compound & case & theory & remark & forward reaction barrier, E$_{a}$,fwd [eV] & reverse reaction barrier relative to the adsorbed product state [eV] & overall activation energy, largest rise from any state to a later one, with desorption included [eV] \\
\hline
amorphous SiO$_{2}$ with 4.1 OH/nm² & reaction O-H* + O-Ni(iPr-amd)* → (O)2Ni* + HiPr-amd (later ligand exchange; following O-H* + Ni(iPr-amd)2 → O-Ni(iPr-amd)* + HiPr-amd; the grafted Ni is bonded to one O of the surface; iPr-amd = N,N'-diisopropylacetamidinato), 1.45 nm² surface cell & rev-vdW-DF2//r2SCAN+rVV10 & r2SCAN+rVV10 missed its lab check on barriers; may be largely strain; one patch of a glass that a learned potential made & 0.51 & 0.67 & 2.25 \\